Task: estimate the CCSD(T)//ωB97X-D3(BJ) result for the gas-phase dissociative electron attachment e⁻ + InMe2(vinyl) → InMe(vinyl) + CH3⁻ (remark: not checked against measurements).
Answer: thermochemical threshold energy at 0 K 2.69 eV

Q: What does HSE06 on r2SCAN geometries give for an O atom (bonded to 1 Ga and 3 Zn; 2.84 Å from the defect) at an O vacancy holding two H (charge 0; as two H on metals; the missing O was bonded to 2 Ga and 1 Zn; nearest metals Ga at 1.7 Å, Zn at 1.9 Å, Ga at 2.9 Å, Zn at 3.4 Å and Zn at 3.6 Å) in amorphous oxide of Ga and Zn in the atomic ratio 1:5 (remark: such values missed their lab check; a learned potential made the glass; includes a lasting rearrangement of the glass)?
A: The quadrupole coupling C_Q of ¹⁷O is 2.86 MHz.

Task: estimate the ωB97M-V/SMD//B3LYP-D4 result for the first intermediate in the aqueous cleavage of the Si-Si bond of Si(OH)-Si under the dimer of a nine-atom cage cut from Si(100) and capped with H (a cluster model of silicon) by HF2⁻ (3 further explicit waters, etchant at 1 mol/L, associative path; at this point: adduct).
Answer: Si-Si Wiberg bond order (bond to the leaving group) 0.79, intrinsic atomic orbital charge on the central Si 0.79 e, intrinsic atomic orbital charge on the leaving Si 0.06 e and Si-F Wiberg bond order (new bond) 0.33

Q: What does RPBE give for In at the Cu(111)/TiN(111) coincidence interface with N-terminated TiN (one solute atom per 0.66 nm², matched at 4:3 surface cells, rotated by 30°, TiN strained by -2.4% and -2.4%) (remark: the same calculation in r2SCAN missed its lab check; an idealized interface, with no sites tried inside the TiN)?
A: The Rice-Wang change in the work of separation per solute atom (negative if embrittling) (solute on the Cu fracture surface) is -0.96 eV.

Task: estimate the PBEsol + Landauer transport result for Sn at the (10-12)[1-210] symmetric tilt grain boundary in hcp Ru (substituting for Ru, 1.46 solute atoms per nm²) (remark: the same calculation in r2SCAN missed its lab check on pure metals' clean boundaries; may not be converged).
Answer: specific resistance added to the clean boundary's 0.063 fΩ m², specific resistance 0.607 fΩ m², mean electron reflection probability 51.3 % and Landauer conductance per area 0.8443 ×10¹⁵ S/m²

Task: estimate the ωB97M-V//PBE0-D3(BJ) result for the gas-phase reaction Zn(iPr)2 → ZnH(iPr) + propene (remark: not checked against measurements).
Answer: reaction enthalpy at 298 K 79.0 kJ/mol, Gibbs energy of reaction at 298 K and 1 bar 31 kJ/mol, Gibbs energy of reaction at 500 K and 1 bar -5 kJ/mol and Gibbs energy of reaction at 700 K and 1 bar -40 kJ/mol

Q: What does harmonic transition-state theory on rev-vdW-DF2 give for AlH₃Cl* dissociation to AlH₃* + Cl* on the RhAl(110) surface exposing both Al and Rh (remark: this method missed its lab check on barriers)?
A: The log10 of the forward rate constant in s⁻¹ (200 °C) is 7.6, the log10 of the forward rate constant in s⁻¹ (300 °C) is 8.6, the log10 of the forward rate constant in s⁻¹ (400 °C) is 9.2 and the log10 of the backward rate constant in s⁻¹ (300 °C, per site at unit coverages) is 9.8.

Q: What does LDA + Kubo-Greenwood on PBEsol geometries give for randomly placed Si vacancies in CoSi2 (space group Fm-3m) (5.8 per 100 lattice sites, or 9% of the Si sites, atoms at rest, averaged over directions) (remark: not checked against measurements)?
A: The residual resistivity is 109 μΩ cm and the residual resistivity per defect concentration is 19 μΩ cm per % of sites.